{"formula": "SnSi5", "sg": "I-4m2", "case": "+1.5% biaxial strain in the (001) plane", "xc": "LDA", "strain energy E_s [meV per atom]": 4.247, "mean in-plane stress σ_∥ (positive = tensile) [GPa]": 2.072}
{"formula": "AlBN2", "sg": "R3m", "case": "(11-20)-plane biaxial strain: -2%", "xc": "PET-OMAD-S (machine-learned potential)", "strain energy E_s [meV per atom]": 11.66, "mean in-plane stress σ_∥ (positive = tensile) [GPa]": -11.72}
{"formula": "gallium(III) phosphide", "case": "(001)-plane biaxial strain: +1%", "xc": "GFN1-xTB (tight binding)", "strain energy E_s [meV per atom]": 1.467, "mean in-plane stress σ_∥ (positive = tensile) [GPa]": 1.058}
{"formula": "rock-salt BaS", "sg": "Fm-3m", "case": "+1% biaxial strain in the (001) plane, other dimensions held", "xc": "PET-OMAD-S (machine-learned potential)", "strain energy E_s [meV per atom]": 2.268, "mean in-plane stress σ_∥ (positive = tensile) [GPa]": 1.103}